First-principles data

HSE gives a LaK2O6At(110) slab (space group Fm-3m) (9.2-Å-thick slab) an average nearest-neighbor distance of 2.150 Å, a vertical distance between the film's topmost and bottommost nuclei of 8.723 Å and a shortest interatomic distance d_min of 1.903 Å.
LDA gives B substituting for Ga (BGa) in ordered In0.75Ga0.25P (space group P-4m2) (substituted fraction x = 1/4) (remark: doubtful: it includes the strain energy of another functional's geometry) an energy of substitution of 1.70 eV.
r2SCAN+D3(BJ) predicts that a CsO4Br(001) slab (space group I4_1/amd) (11.1-Å-thick slab) has an EA of 3.28 eV.
GGA-PBEsol gives a (010) film of IrAsTe (ca. 12 Å thick, outermost tellurium exchanged for selenium) a valence band maximum below the vacuum level of 5.36 eV.
SCAN+rVV10 gives the scandium indium aluminum nitride Sc2In3AlN6 (space group Pmm2) a calculated widest gap in the density of states around EF of 1.282 eV and a calculated energy gap between occupied and unoccupied states of 1.282 eV.
vdW-DF-C09 predicts that the (010) face of sodium chromium fluoride Na2CrF4 (space group P2_1/c) (4.7-Å-thick slab) has a maximum local spin moment of 3.707 Bohr magnetons.
HSE predicts that a neutral Zn-on-Pt antisite in Pt2Cu5Zn (space group Pbam) (32-atom cell) has a N(E) within ~0.4 eV of EF of 0.177 states/eV per atom.
r2SCAN+SOC gives the (10-10) surface of Ti3Ir2In3 (space group P-62m) (12.6 Å film) an E_vac − EF of 4.18 eV.